Computed values

Formula & Space group & Theory & r2SCAN band gap without spin-orbit coupling [eV] \\
\hline
C18H16Ge & C2/c & DFT-r2SCAN & 3.72 \\
K(NH3)2NH2 & C2221 & DFT-r2SCAN & 3.08 \\
B$_5$H$_{11}$ & P2$_1$/c & DFT-r2SCAN & 4.97 \\
P$_2$S$_5$ & C2/c & DFT-r2SCAN & 1.83 \\
InTaF6 & R-3m & DFT-r2SCAN & 4.06 \\
Ba2Zn2SbAsF2 & P4mm & DFT-r2SCAN & 0.13 \\
lutetium copper tungsten oxide LuCuW$_2$O$_8$ & P2/c & DFT-r2SCAN & 1.11 \\
rubidium bismuth bromide RbBiBr$_4$ & C2/c & DFT-r2SCAN & 3.63 \\